Q: What does BEEF-vdW give for neutral Nb on the Mo site in NbMoCN [#187] (simulation box of 32 atoms)?
A: The density of states within about 0.4 eV of the Fermi level is 0.397 states/eV per atom.

Q: What does GFN1-xTB (tight binding) give for SiGe35C4 [R3m]?
A: The density of states within about 0.4 eV of the Fermi level is 0.133 states/eV per atom.